Pmc2<sub>1</sub> AlGaN<sub>2</sub>(010) [wurtzite (10-10)] contacted by P-3m1 Ti<sub>2</sub>O(01-11)
functional: r2SCAN+rVV10 with HSE06 band edges
remark: this method failed a lab check: a barrier's change between two metals on one substrate
barrier height Φ<sub>Bn</sub>: 1.62 eV
barrier height Φ<sub>Bp</sub>: 2.77 eV

Pnma Cr3C2(001) on F-43m ZnS(110)
functional: r2SCAN+rVV10 with HSE06 band edges
remark: this method failed a lab check: a barrier's change between two metals on one substrate
barrier height Φ<sub>Bn</sub>: 0.704 eV
barrier height Φ<sub>Bp</sub>: 2.70 eV

P4/nmm ThOTe(001) contacted by Fm-3m Cu(100)
functional: r2SCAN+rVV10 with HSE06 band edges
remark: this method failed a lab check: a barrier's change between two metals on one substrate
barrier height Φ<sub>Bn</sub>: -0.297 eV
barrier height Φ<sub>Bp</sub>: 0.839 eV

Sb(0001) on Nb2O5(110) (B-type pentoxide structure)
functional: r2SCAN+rVV10 with HSE06 band edges
barrier height Φ<sub>Bn</sub>: 1.46 eV

I-42d ZnSiAs<sub>2</sub>(110) contacted by Pmmn Cu<sub>3</sub>Al(001)
functional: r2SCAN+rVV10 with HSE06 band edges
remark: this method failed a lab check: a barrier's change between two metals on one substrate
barrier height Φ<sub>Bn</sub>: 0.967 eV
barrier height Φ<sub>Bp</sub>: 0.727 eV

P-3m1 Ho<sub>2</sub>O<sub>2</sub>Se(0001) contacted by Fm-3m Ag(111)
functional: r2SCAN+rVV10 with HSE06 band edges
remark: this method failed a lab check: a barrier's change between two metals on one substrate; 4f levels left out
barrier height Φ<sub>Bn</sub>: 1.65 eV
barrier height Φ<sub>Bp</sub>: 1.31 eV

a-Sr<sub>0.8</sub>Hf<sub>0.2</sub>O<sub>1.2</sub> on top of 4H-SiC
functional: r2SCAN with hybrid band edges
remark: a learned potential made the glass; this method failed a lab check: barrier for electrons
conduction-edge offset (Sr<sub>0.8</sub>Hf<sub>0.2</sub>O<sub>1.2</sub> minus 4H-SiC): -0.286 eV

P63/mmc WB2(0001) on P63mc MgTe(10-10), fit 3
functional: r2SCAN+rVV10 with HSE06 band edges
remark: this method failed a lab check: a barrier's change between two metals on one substrate
barrier height Φ<sub>Bn</sub>: 1.45 eV
barrier height Φ<sub>Bp</sub>: 1.66 eV

P4<sub>2</sub>/nmc HfO<sub>2</sub>(100) contacted by Pm-3n Nb<sub>3</sub>Pt(110), lattice match 3
functional: r2SCAN+rVV10 with HSE06 band edges
remark: this method failed a lab check: a barrier's change between two metals on one substrate
barrier height Φ<sub>Bn</sub>: 1.55 eV
barrier height Φ<sub>Bp</sub>: 4.76 eV

R-3 CaSnF<sub>6</sub>(01-12) contacted by Fm-3m Au(111)
functional: r2SCAN+rVV10 with HSE06 band edges
remark: this method failed a lab check: a barrier's change between two metals on one substrate
barrier height Φ<sub>Bn</sub>: 1.77 eV
barrier height Φ<sub>Bp</sub>: 6.20 eV

R-3m RbTmS<sub>2</sub>(0001) contacted by Fm-3m Au(111), lattice match 2
functional: r2SCAN+rVV10 with HSE06 band edges
remark: this method failed a lab check: a barrier's change between two metals on one substrate; 4f levels left out
barrier height Φ<sub>Bn</sub>: 2.90 eV
barrier height Φ<sub>Bp</sub>: 0.282 eV

W(110) on CaF<sub>2</sub>(110)
functional: r2SCAN+rVV10 with HSE06 band edges
barrier height Φ<sub>Bn</sub>: 3.44 eV

Fm-3m Al(110) on C2/c ZrMo2O8(001)
functional: r2SCAN+rVV10 with HSE06 band edges
remark: this method failed a lab check: a barrier's change between two metals on one substrate
barrier height Φ<sub>Bn</sub>: 0.268 eV
barrier height Φ<sub>Bp</sub>: 4.06 eV

Fd-3m Mg<sub>2</sub>GeO<sub>4</sub>(111) contacted by P6<sub>3</sub>/mmc V<sub>2</sub>AlC(0001)
functional: r2SCAN+rVV10 with HSE06 band edges
remark: this method failed a lab check: a barrier's change between two metals on one substrate
barrier height Φ<sub>Bn</sub>: 1.54 eV
barrier height Φ<sub>Bp</sub>: 3.71 eV

P6/mmm NbAu2(11-20) on Pm-3m BaSnO3(100)
functional: r2SCAN+rVV10 with HSE06 band edges
remark: this method failed a lab check: a barrier's change between two metals on one substrate
barrier height Φ<sub>Bn</sub>: -0.0969 eV
barrier height Φ<sub>Bp</sub>: 2.68 eV

P2<sub>1</sub>/c LaVO<sub>4</sub>(011) contacted by R-3m PtCoO<sub>2</sub>(01-12)
functional: r2SCAN+rVV10 with HSE06 band edges
remark: this method failed a lab check: a barrier's change between two metals on one substrate
barrier height Φ<sub>Bn</sub>: 1.34 eV
barrier height Φ<sub>Bp</sub>: 3.78 eV